Calculated properties

We ran r²SCAN on HSE06 geometries on sulfur incorporated on the oxygen sublattice in monoclinic HfO₂ (charge +3, spin 1/2, on the O site with 3 Hf at a mean 2.08 Å, about C1 symmetry, nucleus: Hf with 6 O at 2.01 to 2.29 Å and 1 S at 2.49 Å, 2.49 Å from the atom with the most spin) (remark: this charge is never the stable one; the isotropic part lacks core polarization) and found that its isotropic hyperfine coupling constant of ¹⁷⁷Hf is -11.1 MHz and its ¹⁷⁷Hf anisotropic hyperfine parameter b (A∥ = a + 2b) is -0.93 MHz.